Computed values

H at an interstitial site in amorphous In-Zn oxide (In:Zn = 1:2 at. ratio), 156-atom sample no. 1
functional: HSE06 (relaxed in HSE06) + transition-state theory with r2SCAN prefactors
remark: a learned potential made the glass; the activation energy is too high, to judge by measurements
activation energy of the defect's diffusivity at charge +1, 100 to 400 °C: 1.12 eV
log10 of the diffusion pre-exponential factor D0 in cm²/s, charge state +1, 100 to 400 °C: -1.4

vacant O site in low-density amorphous InGaZnO4 (mass density 5.53 g/cm³), 168-atom sample no. 1
functional: r2SCAN + transition-state theory
remark: a learned potential made the glass; not checked against measurements
activation energy of the defect's diffusivity at charge +2, 100 to 400 °C: 1.37 eV
log10 of the diffusion pre-exponential factor D0 in cm²/s, charge state +2, 100 to 400 °C: -2.0

an O vacancy in amorphous In-Zn oxide (In:Zn = 5:1), 174-atom sample no. 5
functional: DD-PBE0 + transition-state theory with r2SCAN prefactors
remark: a learned potential made the glass; not checked against measurements; corrected for the glass's own relaxation
activation energy of the defect's diffusivity at charge +2, 100 to 400 °C: 0.91 eV
log10 of the diffusion pre-exponential factor D0 in cm²/s, charge state +2, 100 to 400 °C: -2.6

H_i defect in amorphous In-Ga-Zn oxide, cation ratio In:Ga:Zn = 10:1:1, 177-atom sample no. 2
functional: DD-PBE0 + transition-state theory with r2SCAN prefactors
remark: a learned potential made the glass; the activation energy is too high, to judge by measurements
activation energy of the defect's diffusivity at charge +1, 100 to 400 °C: 1.64 eV
log10 of the diffusion pre-exponential factor D0 in cm²/s, charge state +1, 100 to 400 °C: 0.4

hydrogen interstitial in a-In2O3, 180-atom sample no. 3
functional: HSE06 (relaxed in HSE06) + transition-state theory with r2SCAN prefactors
remark: a learned potential made the glass; the activation energy is too high, to judge by measurements
activation energy of the defect's diffusivity at charge +1, 100 to 400 °C: 1.26 eV
log10 of the diffusion pre-exponential factor D0 in cm²/s, charge state +1, 100 to 400 °C: -1.6

vacant O site in amorphous Ga–Zn oxide (Ga:Zn = 1:1), 162-atom sample no. 1
functional: DD-PBE0 + transition-state theory with r2SCAN prefactors
remark: a learned potential made the glass; not checked against measurements
activation energy of the defect's diffusivity at charge +2, 100 to 400 °C: 1.90 eV
log10 of the diffusion pre-exponential factor D0 in cm²/s, charge state +2, 100 to 400 °C: -1.6

H_i defect in amorphous In-Ga-Zn oxide, cation ratio In:Ga:Zn = 2:2:1, 168-atom sample no. 1
functional: r2SCAN + transition-state theory
remark: a learned potential made the glass; the activation energy is too high, to judge by measurements
activation energy of the defect's diffusivity at charge +1, 100 to 400 °C: 1.29 eV
log10 of the diffusion pre-exponential factor D0 in cm²/s, charge state +1, 100 to 400 °C: -1.0

H at an interstitial site in amorphous In-Zn oxide (In:Zn = 2:1 at. ratio), 168-atom sample no. 3
functional: HSE06 + transition-state theory with r2SCAN prefactors
remark: a learned potential made the glass; the activation energy is too high, to judge by measurements; the highest saddle's energy is only estimated
activation energy of the defect's diffusivity at charge +1, 100 to 400 °C: 1.62 eV
log10 of the diffusion pre-exponential factor D0 in cm²/s, charge state +1, 100 to 400 °C: -2.0

interstitial H in amorphous In-Ga oxide (In:Ga = 2:1), 180-atom sample no. 2
functional: HSE06 (relaxed in HSE06) + transition-state theory with r2SCAN prefactors
remark: a learned potential made the glass; the activation energy is too high, to judge by measurements
activation energy of the defect's diffusivity at charge +1, 100 to 400 °C: 1.13 eV
log10 of the diffusion pre-exponential factor D0 in cm²/s, charge state +1, 100 to 400 °C: -1.6

interstitial H in amorphous In-Ga oxide (In:Ga = 1:5), 180-atom sample no. 8
functional: HISS + transition-state theory with r2SCAN prefactors
remark: a learned potential made the glass; the activation energy is too high, to judge by measurements
activation energy of the defect's diffusivity at charge +1, 100 to 400 °C: 1.27 eV
log10 of the diffusion pre-exponential factor D0 in cm²/s, charge state +1, 100 to 400 °C: -0.4

H at an interstitial site in amorphous In-Zn oxide (In:Zn = 1:3 at. ratio), 153-atom sample no. 1
functional: DD-PBE0 + transition-state theory with r2SCAN prefactors
remark: a learned potential made the glass; the activation energy is too high, to judge by measurements
activation energy of the defect's diffusivity at charge +1, 100 to 400 °C: 1.13 eV
log10 of the diffusion pre-exponential factor D0 in cm²/s, charge state +1, 100 to 400 °C: -1.4

H_i defect in amorphous In-Ga-Zn oxide, cation ratio In:Ga:Zn = 2:1:3, 162-atom sample no. 4
functional: HISS + transition-state theory with r2SCAN prefactors
remark: a learned potential made the glass; the activation energy is too high, to judge by measurements; the highest saddle's energy is only estimated
activation energy of the defect's diffusivity at charge +1, 100 to 400 °C: 1.38 eV
log10 of the diffusion pre-exponential factor D0 in cm²/s, charge state +1, 100 to 400 °C: -0.7

H_i defect in amorphous In-Ga-Zn oxide, cation ratio In:Ga:Zn = 2:3:1, 174-atom sample no. 4
functional: HISS + transition-state theory with r2SCAN prefactors
remark: a learned potential made the glass; the activation energy is too high, to judge by measurements
activation energy of the defect's diffusivity at charge +1, 100 to 400 °C: 1.50 eV
log10 of the diffusion pre-exponential factor D0 in cm²/s, charge state +1, 100 to 400 °C: -1.4

H_i defect in amorphous In-Ga-Zn oxide, cation ratio In:Ga:Zn = 1:1:4, 156-atom sample no. 3
functional: r2SCAN + transition-state theory
remark: a learned potential made the glass; the activation energy is too high, to judge by measurements
activation energy of the defect's diffusivity at charge +1, 100 to 400 °C: 1.08 eV
log10 of the diffusion pre-exponential factor D0 in cm²/s, charge state +1, 100 to 400 °C: -2.0

oxygen vacancy (V_O) in amorphous indium gallium zinc oxide with In:Ga:Zn = 5:1:3, mean over samples
functional: DD-PBE0 + transition-state theory with r2SCAN prefactors
remark: a learned potential made the glass; not checked against measurements
activation energy of the defect's diffusivity at charge +2, 100 to 400 °C: 1.40 eV

interstitial H in amorphous In-Ga-Zn oxide (In:Ga:Zn = 3:1:1), 168-atom sample no. 8
functional: DD-PBE0 + transition-state theory with r2SCAN prefactors
remark: a learned potential made the glass; the activation energy is too high, to judge by measurements
activation energy of the defect's diffusivity at charge +1, 100 to 400 °C: 1.48 eV
log10 of the diffusion pre-exponential factor D0 in cm²/s, charge state +1, 100 to 400 °C: -0.4

interstitial H in amorphous In-Ga-Zn oxide (In:Ga:Zn = 5:1:6), 162-atom sample no. 4
functional: HISS + transition-state theory with r2SCAN prefactors
remark: a learned potential made the glass; the activation energy is too high, to judge by measurements
activation energy of the defect's diffusivity at charge +1, 100 to 400 °C: 1.11 eV
log10 of the diffusion pre-exponential factor D0 in cm²/s, charge state +1, 100 to 400 °C: -1.5

H at an interstitial site in amorphous In-Zn oxide (In:Zn = 1:5 at. ratio), 150-atom sample no. 2
functional: HISS + transition-state theory with r2SCAN prefactors
remark: a learned potential made the glass; the activation energy is too high, to judge by measurements
activation energy of the defect's diffusivity at charge +1, 100 to 400 °C: 1.29 eV
log10 of the diffusion pre-exponential factor D0 in cm²/s, charge state +1, 100 to 400 °C: -1.5

interstitial H in amorphous Ga-Zn oxide (Ga:Zn = 5:1), 174-atom sample no. 8
functional: DD-PBE0 + transition-state theory with r2SCAN prefactors
remark: a learned potential made the glass; the activation energy is too high, to judge by measurements
activation energy of the defect's diffusivity at charge +1, 100 to 400 °C: 1.34 eV
log10 of the diffusion pre-exponential factor D0 in cm²/s, charge state +1, 100 to 400 °C: -0.9

H at an interstitial site in amorphous Ga-Zn oxide (Ga:Zn = 1:2 at. ratio), 156-atom sample no. 4
functional: DD-PBE0 + transition-state theory with r2SCAN prefactors
remark: a learned potential made the glass; the activation energy is too high, to judge by measurements
activation energy of the defect's diffusivity at charge +1, 100 to 400 °C: 1.32 eV
log10 of the diffusion pre-exponential factor D0 in cm²/s, charge state +1, 100 to 400 °C: -1.5

H at an interstitial site in amorphous In-Ga oxide (In:Ga = 3:1 at. ratio), 180-atom sample no. 3
functional: HSE06 (relaxed in HSE06) + transition-state theory with r2SCAN prefactors
remark: a learned potential made the glass; the activation energy is too high, to judge by measurements
activation energy of the defect's diffusivity at charge +1, 100 to 400 °C: 1.17 eV
log10 of the diffusion pre-exponential factor D0 in cm²/s, charge state +1, 100 to 400 °C: -1.3

interstitial H in amorphous In-Ga-Zn oxide (In:Ga:Zn = 1:4:1), 174-atom sample no. 7
functional: DD-PBE0 + transition-state theory with r2SCAN prefactors
remark: a learned potential made the glass; the activation energy is too high, to judge by measurements
activation energy of the defect's diffusivity at charge +1, 100 to 400 °C: 1.24 eV
log10 of the diffusion pre-exponential factor D0 in cm²/s, charge state +1, 100 to 400 °C: -2.2

H_i defect in amorphous In-Ga-Zn oxide, cation ratio In:Ga:Zn = 4:2:3, 168-atom sample no. 5
functional: r2SCAN + transition-state theory
remark: a learned potential made the glass; the activation energy is too high, to judge by measurements
activation energy of the defect's diffusivity at charge +1, 100 to 400 °C: 1.48 eV
log10 of the diffusion pre-exponential factor D0 in cm²/s, charge state +1, 100 to 400 °C: 0.0

vacant O site in amorphous In–Zn oxide (In:Zn = 1:1), mean over samples
functional: HSE06 (relaxed in HSE06) + transition-state theory with r2SCAN prefactors
remark: a learned potential made the glass; not checked against measurements
activation energy of the defect's diffusivity at charge +2, 100 to 400 °C: 1.20 eV